{"compound": "Gd4BiSbO4", "space_group": "Pmmn, no. 59", "system": "periodic 2/2 multilayer", "method": "PBEsol", "average distance from Sb to its 20 nearest neighbors [Å]": 3.717}